| Formula | Symmetry | Case | experimental value | Method | Remark | Result |
|---|---|---|---|---|---|---|
| Mg8Pd2Sn3 | Cmmm | - | - | SCAN | - | DOS within ~0.4 eV of EF 0.311 states/eV per atom |
| GaInSeTe | P6_3mc | Pb_In defect, 1 of 8 replaced | - | SCAN+rVV10 | doubtful: the moment doesn't fit the electron count, so bands are partly filled on this k-mesh | net spin magnetic moment per cell 0.555 μ_B; maximum local spin moment 0.084 μ_B |
| fcc Ni (110) | - | 6.1 Å thin film | Ni (Fm-3m): mean surface energy 2.28 J/m² (solid-vapor surface) | MACE-MPA-0 (machine-learned potential) | - | E_surf 3.04 J m-2 |
| Ga8PSb7 | P3m1 | - | - | r²SCAN+D3(BJ) | doubtful: it includes the strain energy of another functional's geometry | enthalpy of mixing ΔH_mix from the P63mc end members GaP and GaSb 24.32 meV/atom |
| BrCl5Zr2 | Amm2 | S_Br defect, 1 of 4 replaced | - | r²SCAN+D3(BJ) | doubtful | substitution energy -0.01 eV |
| In6PtRh7Sc2 | Pm | - | - | PET-OMat-S (machine-learned potential) | - | isotropic aggregate VS 2.268 km/s; Debye characteristic temperature from elastic data 294.6 K |
| In4Sb3Se | I-42m | Ge_Sb defect (site 2 of 2), 1 of 12 replaced | - | PET-OMat-S (machine-learned potential) | - | substitution energy -0.27 eV |
| Ga8GePt6 (10-11) | R-3 | 11.8 Å thin film | - | r²SCAN+SOC | - | work function 4.75 eV |
| AlMn | Pm-3m | Sn_Mn defect, 1 of 16 replaced | - | r²SCAN | - | substitution energy 2.44 eV |
| ClFeO4W | P4/nmm | freestanding sheet, 1-layer slab | - | HISS | not the ground state | effective mass of electrons 1.12 m₀ |
| Hf3S4Se4Ti | Cm | freestanding sheet, 1-layer slab | - | rVV10 | - | energy of cleavage 0.39 J m-2 |
| AlAu2Ti | - | (110)-oriented film, ≈9-Å-thick layer | - | TASK | doubtful | work function 4.11 eV |